Q: What does SevenNet-0 (machine-learned potential) give for HfZr2Ti2N5 (I4/mmm) (-2.4% biaxial strain in the (110) plane)?
A: The energy difference ΔE with respect to the unstrained lattice is 27.60 meV atom⁻¹ and the average in-plane stress (tensile positive) is -17.58 GPa.

Q: What does PET-OMat-S+D3(BJ) (machine-learned potential) give for WMoS2Se2 (P-6m2) (-1.5% biaxial strain in the (0001) plane)?
A: The energy difference ΔE with respect to the unstrained lattice is 6.570 meV atom⁻¹ and the average in-plane stress (tensile positive) is -3.860 GPa.

Task: estimate the PET-MAD-S 1.6 (machine-learned potential) result for Hf3Nb3Al2C4 (P-3m1) (-1.5% uniaxial strain along [0001]).
Answer: energy difference ΔE with respect to the unstrained lattice 2.800 meV atom⁻¹ and uniaxial stress (tension positive) -4.242 GPa

Task: estimate the DFT (PBEsol) result for Y5Ni2Bi (I4/mcm) (+2.4% biaxial strain in the (001) plane, other dimensions held).
Answer: energy difference ΔE with respect to the unstrained lattice 11.89 meV atom⁻¹ and average in-plane stress (tensile positive) 3.117 GPa